Computed values

We ran r2SCAN meta-GGA on an O atom (bonded to 2 In, 1 Ga and 1 Zn; 3.52 Å from the defect) at interstitial H (charge +1; as a hydroxyl; nearest metals Ga at 2.4 Å, Zn at 2.4 Å, In at 3.1 Å, Ga at 3.3 Å and Ga at 3.3 Å) in low-density non-crystalline InGaZnO4 (mass density 5.24 g/cm³) (remark: not checked against measurements; a learned potential made the glass; without the cell's charged background, about 0.2 eV higher per unit of positive charge; with the core hole its sign may differ) and found that its O 1s binding energy shift in the initial-state approximation, relative to the O mean in the pristine film is 0.02 eV and its defect-induced initial-state shift in the O 1s binding energy of the same atom is 0.02 eV.